compound & symmetry & measured & method & enthalpy of formation [eV/atom] \\
\hline
monoclinic FMnO & C2/m, #12 & - & r2SCAN+U & -2.38 \\
Rb2SmScTe4 & R-3m & - & r2SCAN+rVV10 & -1.56 \\
Na2CdS2 & P21/c & - & r2SCAN+rVV10 & -1.08 \\
K2ZnF4 & I4/mmm & - & DFT-r2SCAN & -2.87 \\
Ni2CoGa & Fm-3m & - & DFT-r2SCAN & -0.17 \\
tetragonal AuF6NiRb & I-4, #82 & - & r2SCAN+U & -1.93 \\
rhombohedral AsIrPa2 & R-3m, #166 & - & DFT-r2SCAN & -0.99 \\
Li2MgSiSe4 & P21/c & - & r2SCAN+rVV10 & -1.10 \\
PtO2 & I4/m & PtO2 (phase not stated): formation enthalpy = -134 kJ/mol (298 K) & r2SCAN+rVV10 & -0.58 \\
ilmenite sodium bismuthate & R-3, #148 & - & DFT-PBE & -1.15 \\
tetragonal MgOs2Zr3 & P4/mmm, #123 & - & DFT-r2SCAN & -0.38 \\
monoclinic Cl2ITe6 & Cm, #8 & - & r2SCAN+rVV10 & -0.23 \\
tetragonal GeTa8Te & P4/nmm, #129 & - & DFT-PBE & -0.15 \\
orthorhombic BMnSi & Fdd2, #43 & - & DFT-r2SCAN & -0.07 \\
tetragonal Eu2H5Ir & I4mm, #107 & - & DFT-r2SCAN & -0.68 \\
ScCrF6 & Fm-3m & - & DFT-r2SCAN & -3.68 \\
Hf2N2S & P-3m1 & - & DFT-r2SCAN & -1.98 \\
orthorhombic AsBaKO4 & Pnma, #62 & - & DFT-r2SCAN & -2.30 \\
NiF2 & P-3m1 & NiF2 (P42/mnm): formation enthalpy = -157.5 kcal/mol (298 K) & r2SCAN+U+rVV10 & -2.19 \\
hexagonal Ca5Sn3 & P6_3/mcm, #193 & - & DFT-r2SCAN & -0.72 \\
monoclinic Mg2Ru5SbSn2 & C2/m, #12 & - & DFT-r2SCAN & -0.17 \\
Co5Au & P4/nmm & - & DFT-r2SCAN & 0.05 \\
BaSrFe4O8 & P21 & - & DFT-r2SCAN & -2.15 \\
cesium silver indium chloride double perovskite & - & - & r2SCAN+rVV10 & -1.75 \\